Calculated properties

| Compound | Space group | System | Method | Surface energy per unit area [J/m^2] |
|---|---|---|---|---|
| TiTe4 | P4/mcc | (210) surface | r2SCAN+rVV10 | 0.38 |
| Mn2Co4NiSiB2 | P4/mbm | (210) surface | r2SCAN meta-GGA | 2.55 |
| BiTaO4 | P-1 | (1-20) surface | r2SCAN meta-GGA | 0.81 |
| HgAu2SiTeSe3 | Cm | (001) surface | r2SCAN+rVV10 | 0.21 |
| HoInO3 | P6_3cm | (21-30) surface | r2SCAN+rVV10 | 1.33 |
| Ba2FeO4 | P21/c | (010) surface | r2SCAN meta-GGA | 0.71 |
| Ag2HgGeTeS3 | P1 | (01-1) surface | r2SCAN+rVV10 | 0.42 |
| Bi10Te3 | R-3m | (10-14) surface | r2SCAN+rVV10 | 0.49 |